{"compound": "antipolar orthorhombic (Pbca) ZrO2", "system": "clamped to the polar phase's (111) plane at +3% biaxial strain, in its own lowest orientation", "method": "r2SCAN+rVV10", "mean Zr charge state from Bader partitioning, positive for electron loss [e]": 2.69, "mean O charge state from Bader partitioning, positive for electron loss [e]": -1.35}